Simulation summary

CdPd2Y3 in P4/mmm was studied in SevenNet-0 (machine-learned potential), where its min. optical phonon freq. at Γ (imag. as negative) equals 43.99 1/cm. Within PET-OMat-S (machine-learned potential), Cr4V9 in R-3m is found to have a min. optical phonon freq. at Γ (imag. as negative) of 87.27 1/cm. Cu2S5Sc2 in P4_2/m was studied in GGA-PBEsol, where its min. optical phonon freq. at Γ (imag. as negative) equals -71.68 1/cm. ErSb2O4Cl in P4/mmm was studied in MACE-MPA-0 (machine-learned potential), where its min. optical phonon freq. at Γ (imag. as negative) equals 73.47 1/cm. Within DFT-LDA, Cr3Sn in Pm-3n is found to have a min. optical phonon freq. at Γ (imag. as negative) of 94.76 1/cm. CdPb4S4Te in I4/m was studied in MACE-MPA-0 (machine-learned potential), where its min. optical phonon freq. at Γ (imag. as negative) equals -41.33 1/cm. Within optPBE-vdW, Al5Pd2Pt in I4/mmm is found to have a min. optical phonon freq. at Γ (imag. as negative) of 48.52 1/cm. Al5IrMo4 in P4/mmm was studied in GGA-PBEsol, where its min. optical phonon freq. at Γ (imag. as negative) equals 47.24 1/cm.